Simulation summary

Formula; Symmetry; System; Functional; Remark; Result
Ga1 O4 V1; Cmcm, #63; (110) slab, 9.2 Å slab; HSE06 hybrid DFT; -; calculated band gap 1.81 eV
Ag3 Ca2 Mg1; P-3m1, #164; (10-10) slab, 8.7 Å slab; DFT (PBEsol); -; surface energy 0.80 J/m²
Ba1 Pd1 Zn2; Cmcm, #63; -; DFT (PBEsol); -; lowest optical phonon at the zone centre (negative if imaginary) 47.72 cm⁻¹
Al2 Au2 La1 Zn1; C2/m, #12; -; HSE06 hybrid DFT; -; density of states within about 0.4 eV of the Fermi level 0.397 states/eV per atom
Cs4TeHI; I4mm; (100) surface, 5.6 Å film; HSEsol; -; electron affinity 0.71 eV
ordered Ga0.75Al0.25P0.25Sb0.75; P3m1, #156; (11-20) slab, 8.4 Å slab; DFT (PBEsol); -; ionization energy 4.91 eV
Ir1 La1 Ni2; R3m, #160; Fe substituting for Ir, site fraction 1/8; DFT (PBEsol); -; "density of states within about 0.4 eV of the Fermi level 0.880 states/eV per atom; spin polarisation near the Fermi level -3.69 %; net spin moment of the cell 2.525 μB; largest spin moment on one atom 2.177 μB"
Fe1 Ge1 Ni6; P4/mmm, #123; neutral Ni antisite on the Ge site, vs. pure elements, 32 atoms/cell; DFT (PBEsol); -; formation energy 1.37 eV
Lu1 N2 O1 Ta1; Fmmm, #69; -; MACE-MPA-0 (machine-learned potential); -; formation energy -1.90 eV per atom
Pt2 Th1; I4/mmm, #139; (001) slab, 7.2 Å slab; r2SCAN meta-GGA; -; work function 3.54 eV
BaSrRu2O6; Imm2; -; OFR2; -; volume 12.4 Å³ per atom
KYO2; P63/mmc; (11-20) surface, 6.9 Å film; r2SCAN meta-GGA; -; ionization energy 3.42 eV
N4 Nb2 Ta1 V1; P3m1, #156; neutral vacant Nb site (site 2 of 2), 32-atom host supercell; r²SCAN+D3(BJ)-ATM; -; density of states within about 0.4 eV of the Fermi level 0.232 states/eV per atom
Mn5 O8; R-3m, #166; neutral vacant Mn site (site 2 of 3), 26-atom host supercell; HSE06 hybrid DFT; -; "net spin moment of the cell 31 μB; largest spin moment on one atom 4.243 μB"
Cu1 Pt5 W4; P4/mmm, #123; (101) slab, 10.8 Å slab; DFT (PBEsol); -; density of states within about 0.2 eV of the Fermi level 0.744 states/eV per atom
Ru3 Si2 Ta1; P4/mmm, #123; -; MACE-MPA-0 (machine-learned potential); -; "shear modulus (Hill average) 96.17 GPa; Young's modulus (Hill average) 257.7 GPa; elastic constant C11 482.1 GPa; elastic constant C12 156.8 GPa; elastic constant C13 186.9 GPa; elastic constant C33 388.9 GPa"
Al4 Co1 Ru3; Fmmm, #69; -; DFT (PBEsol); -; density of states within about 0.4 eV of the Fermi level 0.700 states/eV per atom
ordered Sc4Pt2CuZn0.5Cd0.5; P2/m, #10; -; PET-OMAD-S (machine-learned potential); -; formation energy -0.82 eV per atom
MgAl2O4; Cmcm; Cd substituting for Al, 1 in 20; DFT (PBEsol); -; "net spin moment of the cell 1 μB; largest spin moment on one atom 0.242 μB"
Al8 Ca1 Fe4; C2/m, #12; neutral B interstitial, vs. pure elements, 26 atoms/cell; HSE06 hybrid DFT; doubtful: it includes the strain energy of another functional's geometry; formation energy 2.29 eV
Ag1 Au1 Se1 Si1 Sr1 Te3; P1, #1; -; HSE06 hybrid DFT; doubtful: the cell and its end members may not have kept one structure; energy of mixing from SrAg2SiTe3Se and SrAu2SiTe3Se in the P1 structure -1.276 meV/atom
Ge1 Ti2; I4/mcm, #140; (101) slab, 15.6 Å slab; MACE-MPA-0 (machine-learned potential); -; surface energy 1.67 J/m²
C6 Ta5 W1; C2/m, #12; -; HSE06 hybrid DFT; -; density of states within about 0.4 eV of the Fermi level 0.303 states/eV per atom
ordered In0.4Ga0.6P0.2Sb0.8; R3m, #160; (11-20) slab, 4.3 Å slab; HSE06 hybrid DFT; doubtful: it includes the strain energy of another functional's geometry; surface energy 0.32 J/m²